Simulation summary

(10$\bar{1}$7) Mo$_3$N$_2$ surface [R$\bar{3}$m]
functional: PBEsol
WF: 4.3 eV

TaNb6Au [Pm-3], (221) surface
functional: r2SCAN
WF: 3.8 eV